Calculated properties

| Compound | Case | Functional | Remark | Result |
|---|---|---|---|---|
| gaseous Fe(hfac)2 | hfac: hexafluoroacetylacetonato | PBE0-D3(BJ) | - | energy of the triplet relative to the quintet 75.0 kJ/mol |
| gaseous Co(dmamp)3 | dmamp: 1-dimethylamino-2-methyl-2-propoxo | ωB97M(2)//PBE0-D3(BJ) | a ground state's spin is unsure | energy of the triplet relative to the quintet -26.0 kJ/mol; energy of the broken-symmetry singlet relative to the quintet 17.1 kJ/mol |
| gaseous Fe(guan)2 | guan: N,N'-diisopropyl-2-dimethylamidoguanidinato | r2SCAN-D4//PBE0-D3(BJ) | - | energy of the triplet relative to the quintet 21.7 kJ/mol |
| gaseous Fe(iPr-amd)2 | iPr-amd: N,N'-diisopropylacetamidinato | PBE0-D3(BJ) | - | energy of the triplet relative to the quintet 59.5 kJ/mol |
| gaseous Fe(OAc)2 | - | ωB97M(2)//PBE0-D3(BJ) | - | energy of the triplet relative to the quintet 20.7 kJ/mol |
| gaseous Fe(acac)2 | acac: acetylacetonato | PBE0-D3(BJ) | - | energy of the triplet relative to the quintet 73.1 kJ/mol |
| gaseous WBr2 | - | ωB97M(2)//PBE0-D3(BJ) | a ground state's spin is unsure | energy of the triplet relative to the quintet 20.4 kJ/mol; energy of the broken-symmetry singlet relative to the quintet 56.5 kJ/mol |
| gaseous Fe(tfac)2 | tfac: trifluoroacetylacetonato | r2SCAN-D4//PBE0-D3(BJ) | - | energy of the triplet relative to the quintet 44.4 kJ/mol |